monoclinic HfO2 [P21/c, no. 14], vacant oxygen site (VO), charge +1, spin 1/2, on the O site with 3 Hf at a mean 2.08 Å, about C1 symmetry, nucleus: Hf with 6 O at 2.03 to 2.22 Å, with the most spin by PBEsol on HSE06 geometries (remark: hardly checked against measurements for such a metal; the orbital term is left out, and may be large; the isotropic part lacks core polarization) -> ¹⁷⁷Hf Fermi contact hyperfine interaction 149 MHz, axial part (A∥ − A_iso)/2 of the ¹⁷⁷Hf hyperfine tensor 12.5 MHz